First-principles data

| Formula | Space group | System | Theory | Remark | Result | measured |
|---|---|---|---|---|---|---|
| CrRh3 | P63/mmc | substitutional Ni on the Cr site, 25% Ni doping | PBEsol | - | length of lattice vector a 5.320 Å; c-axis lattice parameter 4.225 Å; mean dopant-site bond length (CN = 12) 2.637 Å; relative change in mean atomic volume 0.071 % | - |
| face-centered cubic zirconium | - | (110) face, 4.7 Å thick | PBEsol+SOC | - | surface energy σ 1.82 J/m² | Zr (α (hcp), P63/mmc): mean surface energy 1.9 J/m² |
| Zr2PdGe2 | P4/mbm | - | SevenNet-l3i5 (machine-learned potential) | - | B_0 128 GPa | - |
| B-vanadium pentoxide | C2/c | substitutional Cl on the O site (site 1 of 3), 5% Cl doping | DD-PBE0 | - | calculated maximum bandgap in the neighbourhood of the Fermi energy 1.447 eV; calculated energy gap between occupied and unoccupied states 0.731 eV; total spin magnetic moment of the cell 1 μ_B; maximum local spin moment 0.729 μ_B | undoped V2O5 (orthorhombic, Pmmn): optical gap 2.2 eV (single crystal, optical absorption edge) |
| Ba2Au5As3 | C222 | Zn substituting for Au (site 4 of 4), 1 in 15 | HSE06 | - | electronic density of states near the Fermi level (within about 0.4 eV) 0.284 states/eV per atom | - |
| CoCu | R-3m | (10-11) face, 8.5 Å thick | HISS | - | maximum local spin moment 1.953 μ_B | - |
| tantalum pentoxide | Pmmn | substitutional Ge on the O site (site 1 of 3), 5% Ge doping | r²SCAN | - | length of lattice vector a 3.737 Å; lattice parameter b 13.92 Å; c-axis lattice parameter 3.828 Å; mean dopant-site bond length (CN = 2) 2.434 Å; relative change in mean atomic volume 2.981 % | - |
| CoNiCu6 | P3m1 | (11-20) face, 5.0 Å thick | EAM (force field) | - | surface energy σ 1.80 J/m² | - |
| NaTl2BiI6 | R3 | - | r²SCAN | - | length of lattice vector a 8.506 Å; c-axis lattice parameter 21.21 Å | - |
| Na2ZrSe3 | C2/m | (010) face, 6.0 Å thick | HSE06 | - | valence band maximum below the vacuum level 6.04 eV | - |
| Co3Ni2Ag | P-6m2 | (11-20) face, 7.6 Å thick | HSE06 | doubtful: the cells may be in different spin or electronic states, so their differences needn't come from the stated change | electronic density of states near the Fermi level (within about 0.2 eV) 0.196 states/eV per atom; spin polarization near E_F 24.04 %; maximum local spin moment 2.098 μ_B | - |
| WPd12 | Im-3 | (001) face, 11.0 Å thick | EAM (force field) | - | surface energy σ 1.75 J/m² | - |
| USb2O6 | C2/m | sheet, 2 layers | rVV10 | - | valence band maximum below the vacuum level 6.21 eV | - |
| CrB-type zirconium monosilicide | - | (100) face, 9.3 Å thick | r²SCAN | - | electronic density of states near the Fermi level (within about 0.2 eV) 0.677 states/eV per atom | - |
| In4GaP4Sb | Imm2 | - | PET-OMat-S+D3(BJ) (machine-learned potential) | - | formation energy from the elements -0.15 eV atom⁻¹ | - |
| Ca2Nb4Ir3Pt | Amm2 | - | PBEsol | - | transverse sound velocity v_t of the polycrystalline aggregate 2.292 km/s; Debye temperature from elastic constants 280.7 K | - |
| Rh4CoGa5 | P4/mmm | - | PET-OMat-S (machine-learned potential) | - | B_0 172 GPa | - |
| SnPtO4 | Cmmm | - | MACE-MPA-0 (machine-learned potential) | - | B_0 174 GPa | - |
| Au2Ag2SnBi | I4mm | - | SevenNet-0 (machine-learned potential) | - | isotropic shear modulus μ (Hill approximation) 7.95 GPa; Young's modulus (Voigt–Reuss–Hill average) 22.97 GPa; elastic tensor component C11 83.03 GPa; elastic tensor component C12 66.85 GPa; elastic tensor component C13 61.84 GPa; elastic tensor component C33 81.26 GPa | - |
| Ca2Ti3O8 | C2/m | (110) face, 5.2 Å thick | r2SCAN+D3(BJ) | - | valence band maximum below the vacuum level 6.93 eV | - |
| HfTaGe | I4/mmm | - | HSE06 | - | electronic density of states near the Fermi level (within about 0.4 eV) 0.339 states/eV per atom | - |
| In4AlBP4As2 | P1 | - | PET-OMat-S (machine-learned potential) | - | formation energy from the elements -0.18 eV atom⁻¹ | - |
| TaMo3CN3 | P3m1 | Si substituting for C, 1 in 4 | rMS-RPBEl | doubtful: it includes the strain energy of another functional's geometry | ΔE_sub 2.90 eV | - |
| CaP | P-62m | As substituting for P (site 2 of 2), 1 in 36 | r2SCAN+SOC | doubtful: it includes the strain energy of another functional's geometry | ΔE_sub 0.02 eV | - |
| Ti2V3Mo2 | C2/m | - | PBEsol+DMFT | - | largest lasting magnetic moment of any d shell in the paramagnetic regime 0.507 μ_B; max. d-shell μ_inst 1.987 μ_B; quasi-particle mass in units of the bare band mass 1.314 | - |
| KNaCu2Te2 | P-3m1 | (11-20) surface, 6.6 Å film | r²SCAN | - | average nearest-neighbor distance 2.709 Å; slab thickness between the outermost nuclei 5.001 Å; minimum interatomic distance 2.434 Å | - |
| CsHgFCl2 | P21/m | - | SevenNet-l3i5 (machine-learned potential) | - | volume 31.1 Å³/atom | - |
| CaMgGa2 | Fm-3m | - | LDA | doubtful: it includes the strain energy of another functional's geometry | formation energy from the elements -0.39 eV atom⁻¹ | - |
| EuHg3 | - | (0001) thin film, thickness: approx. 8 Å | r²SCAN | not the ground state | electronic density of states near the Fermi level (within about 0.2 eV) 0.724 states/eV per atom; spin polarization near E_F 13.12 %; maximum local spin moment 7.010 μ_B | - |
| NaIrS2 | R-3m | neutral antisite Na on the Ir sublattice, 28-atom simulation cell | HSE06 | - | calculated maximum bandgap in the neighbourhood of the Fermi energy 2.135 eV; calculated energy gap between occupied and unoccupied states 0.000 eV | - |
| Ca2MgPAs | Cmc21 | (100) face, 8.4 Å thick | HISS | - | calculated band gap E_g 1.39 eV | - |
| Y8C2SeS3 | C2/m | - | PBEsol | - | formation energy from the elements -1.37 eV atom⁻¹ | - |